crystal & space group & system & functional & remark & result \\
\hline
amorphous multicomponent oxide with In, Ga and Zn cations in a mole ratio of 2:3:1 & - & O atom (bonded to 3 In and 1 Zn; 3.06 Å from the defect) at an O vacancy holding one H (charge -1; as H on metal; the missing O was bonded to 1 In and 2 Ga; nearest metals In at 1.8 Å, Ga at 1.8 Å, Ga at 2.4 Å, Zn at 2.8 Å and In at 2.9 Å) & LAK on r2SCAN geometries & such values missed their lab check; a learned potential made the glass; metals trap two of the electrons, and in HSE06 such forms are almost never as stable as charge +1 & oxygen-17 quadrupolar coupling C_Q -1.51 MHz \\
aluminum antimonide (AlSb) & - & Ge substituting for Al, defect charge -1, off-center Ge resembling an interstitial next to a vacancy, scattering by free carriers excluded, 1e20 defects per cm³ & PBEsol (partly with r2SCAN force constants) + T-matrix and Boltzmann transport & the same calculation in r2SCAN missed its lab check on dopants that give free carriers; from a small supercell, whose images affect the defect strongly & mean phonon-defect scattering rate τ⁻¹ at 0.5 THz from the mass perturbation V$_M$ alone 0.012 ns⁻¹; mean phonon-defect scattering rate τ⁻¹ at 1 THz from the mass perturbation V$_M$ alone 0.33 ns⁻¹; mean phonon-defect scattering rate τ⁻¹ at 1.5 THz from the mass perturbation V$_M$ alone 6.6 ns⁻¹; mean phonon-defect scattering rate τ⁻¹ at 2 THz from the mass perturbation V$_M$ alone 9.2 ns⁻¹; mean phonon-defect scattering rate τ⁻¹ at 3 THz from the mass perturbation V$_M$ alone 2.3 ns⁻¹ \\
rutile germanium dioxide & P4$_2$/mnm & N substituting for O, in the q = -1 charge state & PBEsol (partly with r2SCAN force constants) + T-matrix & not checked against measurements; the defect's scattering is probably a little low; a charged defect's resonance can depend on the cell's size & lowest frequency of resonant phonon scattering, identified from phase shifts, sharp or broad 8.6 THz \\
H_i in amorphous SnO$_2$ & - & 156-atom model no. 4 & r2SCAN + transition-state theory & a learned potential made the glass; not checked against measurements & ratio of proton to deuteron diffusivity at 100 °C 6.6; ratio of proton to deuteron diffusivity at 200 °C 3.7; ratio of proton to deuteron diffusivity at 300 °C 2.6; ratio of proton to deuteron diffusivity at 400 °C 2.1 \\
β-Si$_3$N$_4$ (0001) covered by 6.0 F and 6.0 NH per square nanometre & - & surface Si atom (bonded to F and 2 N, and to O of the adsorbate; 1.1 Å below the adsorbate-free surface's top heavy atom) beside adsorbed atomic O, adsorbed at a surface density of 0.67 × 10¹⁴ per cm² & r2SCAN on r2SCAN+rVV10 geometries & a bond of the surface opens & atoms-in-molecules (AIM) charge on Si in the ground state 3.15 e; QTAIM charge of Si in the presence of the core hole, including the hole's charge 3.24 e \\
amorphous multicomponent oxide with In, Ga and Zn cations in a mole ratio of 2:1:2 & - & In atom (bonded to 6 O; 3.70 Å from the defect) at an O vacancy with one H 2.1 Å away (charge -1; as H on metal; the missing O was bonded to 3 In and 1 Zn; the metals nearest to the vacant site are Zn at 1.7 Å, In at 1.7 Å, In at 2.1 Å, In at 2.6 Å and Zn at 3.6 Å) & r2SCAN & such values missed their lab check, which had only other elements; a learned potential made the glass; it may ionize in a larger cell; metals trap two of the electrons, and in HSE06 such forms are almost never as stable as charge +1 & ¹¹⁵In quadrupole coupling C_Q (eQV_zz/h) 191 MHz; electric-field-gradient (EFG) asymmetry η 0.17 \\
titanium nitride (TiN) & Fm$\bar{3}$m & cleavage through a sheet of Al on Ti sites in the (100) plane, 1 Al per 4 primitive 2D cells (2.79 nm⁻²), neutral cell, cleavage plane between layers 2.12 Å apart, both faces expose Ti and N & r2SCAN & - & decohesion energy without relaxation at a separation of 2.2 Å beyond the equilibrium interplanar spacing 3.357 J/m²; ideal work of separation (rigid, fully separated) 3.622 J/m² \\
Ge(111), with one H on each top Ge atom & - & etch step (*Ge)GeH(OH)2 → *GeH + Ge(OH)2(g) (Ge(OH)2 leaving), 1.25 nm² cell & HSE06-D3(BJ)//r2SCAN+rVV10 with a CCSD(T) cluster correction & not checked against measurements & reaction energy to the adsorbed products, before desorption 0.67 eV \\
W_3 cluster on the clean m-WO$_3$(001) surface & - & - & r2SCAN+rVV10 & this method missed its lab check; reactions weren't searched for, so a lower one may exist & energy of the configuration with broken surface bonds relative to the lowest-energy intact one -1.24 eV \\
polar-face SiO$_2$/4H-SiC interface model 4 & - & C atom (bonded to 2 H at 1.09 to 1.10 Å and 2 C at 1.61 Å; bonded to the added H; 0.5 Å into the 4H-SiC from the interface at the Si face (0001) of 4H-SiC) at a regular C-C bond with added 2 H (charge 0; 0.6 Å into the 4H-SiC from the interface at the Si face (0001) of 4H-SiC) in a stack & PBEsol ΔSCF on HSE06 geometries & atoms' shifts narrowly missed their lab check; one small model of the interface; the named bond stays whole, and another breaks & C 1s BE shift vs. the same atom without the defect -0.46 eV; C 1s initial-state shift referenced to the same atom without the defect -0.73 eV; screening part of the defect-induced C 1s core-level shift (same atom, with vs. without the defect) 0.27 eV \\
chlorine-modified monoclinic HfO$_2$($\bar{1}$11) (formerly bare, O substituted by 2 Cl, 3.1 per nm²) & - & recoil ejection of HfCl from the surface, HfCl (bridging ligands included) kicked normal to and out of the surface, 4 Hf-O, 1 Hf-Cl and 1 Cl-Hf bonds to the surface, Hf lying 2.33 Å below the top atom, 1.31 nm² lateral cell, 0 K & r2SCAN & - & mean partial charge from Bader analysis on the chlorine attached to it before momentum transfer -0.70 e; mean partial charge from Bader analysis on the hafnium attached to it before momentum transfer 2.60 e; mean partial charge from Bader analysis on the oxygen attached to it before momentum transfer -1.29 e \\
reaction HfI$_4$(g) + SiH$_2$Cl$_2$(g) → Hf(SiHCl$_2$)I$_3$(g) + HI(g) & - & - & r2SCAN-D4//ωB97X-D3(BJ) & not checked against measurements; an atom bridges the metal and another atom in the product & ΔH of reaction at 298 K 179.8 kJ/mol \\
magnesium aluminate spinel & - & Nb substituting for Mg & r2SCAN & the spin is unsure & μ_Nb in the PAW sphere at defect charge state q = +1 1.55 μ_B; μ_Nb in the PAW sphere at defect charge state q = 0 1.95 μ_B; μ_Nb in the PAW sphere at defect charge state q = -2 1.77 μ_B \\
β-Ga2O3 (C2/m) with P on 8.33% of the Ga sites (3.2×10²¹ cm⁻³) & - & periodic array of neutral dopants, site beside 4 O, at the undoped r2SCAN lattice, site symmetry m, no spin-orbit coupling & r2SCAN & not checked against measurements; another form is close in energy, and other methods may prefer it & change in VBM energy due to doping, with the host atom cores as reference -0.080 eV; unfolded spectral weight of the valence band maximum 68 %; atom-projected weight of P at the valence band edge E$_V$ 0.2 % \\
interstitial H atom in the vicinity of the a-La$_2$O$_3$/a-SiO$_2$ interface & - & charge-dependent bonding (+1: 1 La + 1 O, -1: 3 La), 1.6 Å within a-La$_2$O$_3$ from interface 1 & HSE06 & one site in one model; a metastable level; the H stays a proton, with its electrons on the stack's own atoms; not converged with the cell's size; its depth differs with its charge; this method missed its lab check; includes rebonding & vertical defect level above the valence band edge of amorphous La$_2$O$_3$, charge state -1 to 0 0.08 eV; reorganisation energy released in charge state 0 after vertical charge transition from -1 1.66 eV; ΔQ between the relaxed geometries of charge states 0 and -1 12.1 amu^½ Å \\
Pt(111)/w-AlN(0001)/Pt(111) capacitor in short circuit & - & 8 cation planes thick, fcc Pt strained to fit the film, abrupt single-domain model, with 1/3 N removed for each outermost cation at its top interface, polarized toward the top interface & PBEsol with a finer k-mesh on r2SCAN+rVV10 geometries & not checked against measurements; an electrode reconstructed; an electrode reconstructed in the reference capacitor; includes any change in the interface's reconstruction & energy change from the stoichiometric interface (relative to N2 at 0 K, uncorrected) 2.92 eV per N removed \\
wurtzite InN & P63mc & B on In's site, charge +1, 1 unpaired electron, B relaxed off the site, no free-carrier scattering, 1e20 defects/cm³, averaged over directions & HSE06 (partly with r2SCAN force constants) + T-matrix and Boltzmann transport & the same calculation in r2SCAN missed its lab check on dopants that give free carriers; the defect's scattering is probably a little low; leaves out scattering by the defect's spin or reorientation; from a small supercell, whose images affect the defect strongly & decrease in the lattice contribution to the thermal conductivity at room temperature 62 %; thermal resistivity increment ΔW (300 K) 12 m K/kW \\
Y/Ta co-substituted Pca2₁ Hf$_{0.5}$Zr$_{0.5}$O$_2$ (Y on 6.25% of cation sites, Ta on 6.25% of cation sites) & - & Hf$_{14}$Zr$_{14}$Y$_2$Ta$_2$O$_{64}$ SQS (one configuration), (001) film strained biaxially by 0%, collective polarization reversal, o-t-o path & HSE06 on r2SCAN+rVV10 geometries & - & calculated bandgap (at the transition state) 5.5 eV \\
reaction Cu(P(CH3)3)(Cp)* → Cu(Cp)* + P(CH3)3* on Al-terminated θ-CuAl2(001) precovered with 3.3 (Cp) per nm² & - & lateral cell area: 1.83 nm² & harmonic transition-state theory on optB88-vdW//rev-vdW-DF2 & the same calculation in rev-vdW-DF2 missed its lab check on clean surfaces' barriers; the barrier may be far too high, as the path may not begin at the reactant's lowest pose; the layer rearranges into a higher form than its reference, and a lower one may exist; the search may have missed a lower arrangement of the layer; may be too fast, as any rise to the separated fragments isn't counted & log10 of the forward rate coefficient in s⁻¹ at 200 °C -0.6; log10 of the forward rate coefficient in s⁻¹ at 300 °C 1.5; log10 of the forward rate coefficient in s⁻¹ at 400 °C 3.0; log10 of the reactive uptake coefficient at 300 °C, excluding site blocking by the layer -7.7 \\
gallium nitride (GaN) & - & Ca-Mn pair (Ca$_\text{Ga}$–Mn$_\text{Ga}$), charge -1, spin 2, about Cs symmetry, nucleus: Ga with 4 N at 1.91 to 1.97 Å, 3.22 Å from the atom with the most spin, mean of 2 alike & PBEsol on HSE06 geometries & - & Voronoi spin population of the atom 0.019 electrons \\
alpha-bismuth telluride & - & interstitial Ta & HSE06 & - & nearest-neighbour Ta–Te distance, charge state +5 2.69 Å; nearest-neighbour Ta–Te distance, charge state +4 2.80 Å; nearest-neighbour Ta–Te distance, charge state +3 2.83 Å; nearest-neighbour Ta–Te distance, charge state +2 2.83 Å; nearest-neighbour Ta–Te distance, charge state +1 2.78 Å \\
pristine (0001) facet of α-phase Al$_2$O$_3$ & - & N atom (bonded to H, and to O and Al of the surface; donating an H bond to O) of intact adsorbed NH, adsorbed at a surface density of 0.73 × 10¹⁴ per cm² & r2SCAN+rVV10 & - & interatomic distance between bonded N and H atoms 1.02 Å; N–O bond length to the surface 1.58 Å; N–Al bond length to the surface 1.86 Å; H···O hydrogen-bond length (as donor) 2.29 Å; height relative to the topmost heavy atom of the surface before adsorption 1.4 Å \\
regular silicon-silicon bond near the interface of Si$_4$O$_5$N$_2$ on Si(001) & - & d$_{int}$ = 0.1 Å (in a-Si$_4$O$_5$N$_2$, from interface #2) & HSE06 & one site in one model; shallow levels aren't counted; a lower state of another sort isn't counted & single stable charge state over the full range of E$_F$ in the Si gap 0.00 e \\
WBr5/B2H6 thermal ALD process for W on W(110) & - & doses: 10 Pa for 2 s then 100 Pa for 10 s, with 5 s purges & a mean-field microkinetic model on r2SCAN+rVV10//rev-vdW-DF2 (worse than guessing on published processes) & this model missed its lab check; self-limited growth, with solid WB favoured & net growth per cycle (GPC) of W at 400 °C 10 atoms/nm² \\
interstitial Cl atom in a symmetric Ru(0001)/amorphous Al$_2$O$_3$/Ru(0001) structure & - & 2.0 Å from the outermost electrode layer at interface 1, areal density 10.5×10¹³ cm⁻² & HSE06 & one site in one model; run without spin; only its sign was checked against measurements & electron barrier shift (positive for an increase in effective work function) 0.00 eV \\
monoclinic zirconia & - & C-Hf pair (C$_\text{O}$–Hf$_\text{Zr}$), charge +3, spin 1/2, on the O site with 3 Zr at a mean 2.09 Å, about C1 symmetry, nucleus: Hf with 6 O at 2.03 to 2.30 Å and 1 C at 2.46 Å, part of the defect, 2.46 Å from the atom with the most spin & DD-PBE0 on HSE06 geometries & the isotropic part lacks core polarization & isotropic hyperfine coupling constant of ¹⁷⁷Hf 63.0 MHz; ¹⁷⁷Hf anisotropic hyperfine parameter b (A∥ = a + 2b) 6.66 MHz \\
the reaction Sc(Me-amd)3(g) + SiH3CH3(g) → ScSi(s) + 3 C2H4(g) + 6 HCN(g) + 11/2 H2(g) + CH4(g) & - & Me-amd: N,N'-dimethylacetamidinate & ωB97M-V with measured sublimation enthalpies and rev-vdW-DF2's formation energy of the solid & this method missed its lab check & Δ$_r$H(298 K) 12.07 eV \\
niobium arsenide (NbAs) & I4$_1$md & free-standing 1.13 nm thick (112) film, 10-atomic-layer slab, asymmetric termination, ordered Cl adsorption on the Nb-terminated top side at a coverage of 3.2 × 10¹⁴ atoms/cm² & PBEsol on rescaled r2SCAN geometries & this method missed its lab check on elements' work functions & average work function of the top and bottom surfaces 4.55 eV \\
wurtzite beryllium oxide & - & F-H pair (F$_\text{O}$–H$_\text{i}$), charge -2, Cs symmetry, local vibrational mode: the highest of 3 & r2SCAN & - & deuterium isotopic shift Δν in the harmonic approximation (D substituted for the defect H) -576.5 cm⁻¹; harmonic H/D frequency ratio with the defect's H replaced by D 1.389 \\
SiH2(NHtBu)2 adsorbed on bare GaAs(110) & - & molecular adsorption, coverage 0.55 nm⁻² & r2SCAN+rVV10 & - & shortest bond from adsorbate N to surface Ga 2.20 Å; largest Si-N bond length change upon adsorption 0.100 Å; largest C-N bond length change upon adsorption 0.069 Å; largest N-H bond length change upon adsorption 0.016 Å \\
the gas-phase ion-pair formation e⁻ + MnCp(CO)2(N2) → MnCp(CO)2⁻ + N2⁺ + e⁻ & - & - & PBE0-D3(BJ)//ωB97X-D3(BJ) & not checked against measurements; the double hybrid and the other functionals disagree & thermochemical onset at 0 K 15.30 eV \\
SiO$_2$(101) (α-cristobalite, 4.9 single silanols/nm²) & - & band of the Zn-O stretch of OH bonded to Zn (mixed with the Zn-O stretch of O bonded to Si and Zn; motion of the slab's own bonds; one mode per cell) at the reacting site before the step Zn-O-H* + Hf(NMe2)4 → Zn-O-Hf(NMe2)3* + HNMe2 (earlier: ZnMe2 binds at O-H and loses Me as CH4, then H2O replaces the grafted group's Me with OH, releasing CH4), A$_{cell}$ = 1.6 nm² & PBEsol & - & mean length of the bonds involved in the stretch 1.808 Å \\